DFT results

compound, functional, remark, bond dissociation enthalpy at 298 K [kJ/mol]
gas-phase reaction Mo(CO)5(OH2) → Mo(CO)5 + H2O, r²SCAN-D4//PBE0-D3(BJ), this method missed its lab check, 78.9
the gas-phase reaction InH2(NEtMe) → InH(NEtMe) + H, CCSD(T)//PBE0-D3(BJ), not checked against measurements, 301.9